Simulation summary

At the r2SCAN meta-GGA level, ZnBa2TeO6 in Fm-3m, #225 shows a volume of 14 Å³/atom. According to r2SCAN meta-GGA, IrMn5 in Cmmm, #65 has a bulk modulus B of 108 GPa. At the HSE06 hybrid DFT level, Cu5SiO4 in P21/c, #14 shows a volume of 12 Å³/atom. According to r2SCAN+rVV10, HgAg2GeTe3Se (001) in Cm, #8 has a surface energy per unit area of 0.3 J/m2. At the the study of adsorption in HSE06 (starting from r2SCAN's structures) level, GaNb4C2 (0001) in P63/mmc, #194 shows a HSE06 adsorption energy of O of -2.635 eV. According to r2SCAN+U, trititanium pentoxide in C2/m, #12 has a maximum local moment m_max of 0.59 Bohr magnetons, a saturation magnetisation μ_0M_s of 0.00 T and an energy of the lowest non-ferromagnetic order relative to the ferromagnetic state of -65 meV per magnetic atom. According to r2SCAN meta-GGA, Zn2V in I4/mmm, #139 has a maximum local moment m_max of 1.62 Bohr magnetons, a saturation magnetisation μ_0M_s of 0.00 T, an unsigned degree of spin polarisation at EF of 0.00 % and an energy of the lowest non-ferromagnetic order relative to the ferromagnetic state of -141 meV per magnetic atom. At the r2SCAN meta-GGA level, SnAl2O5 (011) in Cmcm, #63 shows a surface energy per unit area of 1.2 J/m2. At the r2SCAN meta-GGA level, MoZr5N6 in C2/m, #12 (remark: 93% if the elements aren't told apart) shows a dominant facet family's share of the equilibrium crystal shape (ECS) area of 60 %. According to r2SCAN meta-GGA, Hf8Ti15RuO48 in P1 has a volume of 11 Å³/atom. At the a fit to the RPA's screening (on r2SCAN's bands) level, Ba2NF in R-3m, #166 shows a range-separation parameter μ of 1.27 Å⁻¹. According to r2SCAN+rVV10, BaIn in P63/mmc has a crystal density of 4.43 g/cm3, a formation energy ΔEcp relative to the most competing phases of 144 meV atom⁻¹, a cohesion energy of 2.89 eV/atom and a DOS at the Fermi level of 0.34 per eV per atom. According to HSE06 hybrid DFT, AlCd2AgTe4 in I-42m, #121 has a volume of 33 Å³/atom. At the an optimally tuned hybrid with spin-orbit coupling level, Cu2GaAlS4 in I-4 shows a calculated band gap of 2.9 eV. According to r2SCAN meta-GGA, Hf3NaN4 in Cmmm, #65 has a bulk modulus B of 222 GPa. At the HSE06 with spin-orbit coupling where it matters, averaged at 300 K, over all directions level, RuAsTe in P21/c, #14 shows an avg. mh* at the HSE06 level of 0.71 m₀.